Q: What does optB86b-vdW give for Ca2Sb (I4/mmm)?
A: The net moment is 0.0 μB/atom.

Task: estimate the DFT (r2SCAN) result for Cs2Nb3Sn5I (P-6m2) (remark: the magnetic order is undecided).
Answer: net moment 0.0 μB/atom

Task: estimate the DFT (r2SCAN) result for Na2Au (I4/mcm).
Answer: net moment 0.0 μB/atom

Q: What does DFT (PBEsol) give for Ir2 Ni1 Ru1 (I4/mmm, #139)?
A: The net moment is 0.0 μB/atom.